gaseous GaMe2(NEtMe), name: (ethylmethylamido)dimethylgallium / ωB97M-V//ωB97X-D3(BJ) (remark: not checked against measurements) / first adiabatic ionization energy 7.33 eV